Within HSE06 hybrid DFT, the Hf_Si–Hf_Si center in quartz (silicon(IV) oxide) (#154) (lowest-energy configuration for each charge state) (remark: the pair may not be bound; not checked against measurements) is found to have a (+/0) thermodynamic transition level above the valence band edge of 0.45 eV.